Calculated properties

1. Mg$_{2}$IrPd in P4/mmm, No. 123: r²SCAN D(E$_{F}$) 0.29 per eV per atom